DFT results

compound  symmetry  theory  volume [Å³ per atom]
BaCaBeSb2  Cmc21  N12  28.8